Crystal  Symmetry  Case  Method  Result
GaRh$_{2}$YSi(100) slab  No. 129  4.1 Å thin film  HISS  density of states within about 0.2 eV of the Fermi energy 0.304 states/eV per atom
Mo$_{6}$WNb$_{2}$(100) slab  No. 12  6.1 Å thin film  DFT-r2SCAN  density of states within about 0.2 eV of the Fermi energy 0.914 states/eV per atom
AuY$_{5}$Te$_{4}$(001) slab  No. 87  9.1 Å thin film  rMS-RPBEl  density of states within about 0.2 eV of the Fermi energy 0.624 states/eV per atom
LaRhPdIn2  P4/nmm  -  DFT-r2SCAN  density of states within about 0.2 eV of the Fermi energy 0.617 states/eV per atom
Al$_{5}$Cu$_{2}$Ni$_{2}$Ru  No. 123  -  DFT-PBEsol  density of states within about 0.2 eV of the Fermi energy 0.318 states/eV per atom
Heusler SnNi$_{2}$Nb(110) slab  -  6.5 Å thin film  DFT (LDA)  density of states within about 0.2 eV of the Fermi energy 0.974 states/eV per atom
Pd$_{3}$Ca$_{2}$(110) slab  No. 64  9.4 Å thin film  DFT-HSE06  density of states within about 0.2 eV of the Fermi energy 0.301 states/eV per atom
MoRuAl4  Cmmm  -  DFT-PBEsol  density of states within about 0.2 eV of the Fermi energy 0.910 states/eV per atom; polycrystalline shear modulus in the Voigt-Reuss-Hill approximation 46.74 GPa; VRH Young's modulus 127.7 GPa; Voigt-Reuss-Hill Poisson ratio ν$_{VRH}$ 0.366; longitudinal sound speed in the polycrystalline material 6.138 km/s; S-wave velocity of the polycrystalline material 2.825 km/s